Simulation summary

Crystal, Space group, Functional, Result
MgZrN2, I41/amd, DFT-r2SCAN, electronic permittivity behind the polarons 8.04; static permittivity behind the polarons 51.2
LiCd2AsI2, I-4m2, perturbation theory for the dielectric response (r²SCAN), electronic permittivity behind the polarons 5.48